First-principles data

Crystal  Symmetry  Method  Plasma energy of the free electrons [eV]
calcium copper iodide (Ca2Cu2I)  P-6m2, hexagonal  r2SCAN+rVV10, from the optical spectrum  4.08